Simulation summary

Formula; Theory; Remark; Distance to the nearest Pd atom at the step's foot [Å]; Bader atomic charge at the step foot [e]; Magnitude of the Hirshfeld spin moment at the step's foot [μ_B]
a single Pt adatom at a B step (with a triangular microfacet) of Pd(111); DFT-PBEsol; "the adatom is metastable, as it's lower once it enters or rearranges the surface; the program warned about an electronic state"; 2.55; -0.17; 0.00